First-principles data

We ran ωB97M-V/SMD//B3LYP-D4 on Si–O hydrolysis (cluster: SiF3-OSi(OH)2F, model for: SiO2, reagent and solvent: water) (extra explicit H2O: 3, medium: pure water, mechanism: associative) (remark: this method missed its lab check) and found that its electronic energy of the reactant complex relative to the separated reactants is -49.9 kJ/mol, its electronic energy of the first transition state relative to the separated reactants (Si-O forms) is -49.5 kJ/mol, its electronic energy of the first intermediate relative to the separated reactants (adduct) is -65.9 kJ/mol, its electronic energy of the second transition state relative to the separated reactants (H transfer) is -49.9 kJ/mol, its electronic energy of the second intermediate relative to the separated reactants (adduct) is -67.9 kJ/mol and its electronic energy of the third transition state relative to the separated reactants (H transfer) is -36.6 kJ/mol.

We ran ωB97M-V/SMD//B3LYP-D4 on the aqueous cleavage of the Si-N bond of Si(OH)3-N(CH3)2 (a cluster model of SiCN) by acid hydrolysis with H3O⁺ (3 further explicit waters, etchant at 1 mol/L, associative path) (remark: this method missed its lab check) and found that its electronic energy of the reactant complex relative to the separated reactants is -104.1 kJ/mol, its electronic energy of the first transition state relative to the separated reactants (Si-O forms) is -93.4 kJ/mol, its electronic energy of the intermediate relative to the separated reactants (adduct) is -106.9 kJ/mol, its electronic energy of the second transition state relative to the separated reactants (Si-N breaks and 4 H transfers) is -60.3 kJ/mol and its electronic energy of the product complex relative to the separated reactants is -171.6 kJ/mol.